At the r2SCAN level, a fluorine interstitial in Si2CN4 in Aea2 shows a nearest-neighbour F–Si distance, charge state -1 of 1.72 angstrom.
At the HSE06 level, N-vacancy defect near the interface between Al2O3 and Al0.25Ga0.75N(0001) (Ga-face (0001) Al0.25Ga0.75N/Al2O3 interface 1, 1.5 Å on the Al0.25Ga0.75N side, bonded to 1 Al + 3 Ga) (remark: one site in one model; this method missed its lab check) shows an effective U for charge state -1 of 0.96 eV and an effective U for charge state -2 of 0.00 eV.
At the r2SCAN-D4//ωB97X-D3(BJ) level, the electron-induced dipolar dissociation of gaseous Ge(OAc)2 into Ge(OAc)⁺ and OAc⁻ (remark: not checked against measurements) shows a thermochemical threshold E_th(0 K) of 7.88 eV.
According to r2SCAN, cleavage along a (10-10) plane decorated with H interstitials in AlN in P63mc (wurtzite-type, 1 H per 4 planar primitive cells (1.62 at./nm²), electrically neutral cell, fracture through the 1.79 Å gap between atomic planes, Al and N in the outermost layer of each face) (remark: not checked against measurements; may depend on the slab's thickness) has a change in relaxed ideal work of fracture per H atom (energy at the new surface minus that in the bulk, negative if embrittling) of -3.10 eV, a relative change in relaxed W_sep vs. the pure crystal of -16.6 % and an energy per unit cross-sectional area to cleave into two relaxed surfaces of 4.04 J/m^2.